DFT results

[optB88-vdW] ordered W0.4Mo0.6SSe (Cm) (remark: doubtful: it includes the strain energy of another functional's geometry): formation energy = -0.83 eV atom⁻¹
[HSE06] Pd4Se (Fdd2) (remark: doubtful: it includes the strain energy of another functional's geometry): formation energy = -0.23 eV atom⁻¹